Calculated properties

We ran DFT-PBEsol on monoclinic nickel tantalate (C2/m) (remark: doubtful) and found that its hole mass (harmonic mean over directions) is 1.641 m_e. We ran DFT-r2SCAN on tetragonal Mg3GeTe4 (I-42m) and found that its hole mass (harmonic mean over directions) is 0.661 m_e.